Calculated properties

Formula	Case	Method	Remark	Result
a-Al2O3 on a-In3GaZn2O8	O atom (bonded to 3 Al at 1.77 to 1.97 Å; 2.8 Å from the defect's centre; 2.6 Å into the amorphous Al2O3 from the interface) at an O vacancy (charge 0; 4.2 Å into the amorphous Al2O3 from the interface) in a stack	HSE06	one small model of the interface	intrinsic-atomic-orbital (IAO) charge of O (ground state) -0.90 e
HF adsorbed on hydroxylated MgO(111), with 13.1 bridging OH per nm²	coverage 1.09 per nm², reacted: split into F (on Mg) and OH2 (with OH from the surface, unbound), 1 F-H bond opened	rev-vdW-DF2//r²SCAN+rVV10	not checked against measurements; other products may be lower	reactive adsorption energy from the gas (negative if exothermic) -1.48 eV
amorphous MoO3 with an OH density of 4.1 nm⁻², as a model of native Mo oxide	reaction MoOF4 → MoOF3* + F*, 1.46 nm² cell	ωB97M-V//r²SCAN+rVV10	r2SCAN+rVV10 missed its lab check on barriers; from a constrained structure, not a true saddle; one patch of a glass that a learned potential made	activation barrier (from the adsorbed state) 1.24 eV; transition-state energy (relative to the separated reactants) 0.32 eV
gaseous RhH(CH2CHCH2)(OH)(CO)2	-	ωB97X-D3(BJ)	a species has a lower, rearranged form	dipole moment 2.61 D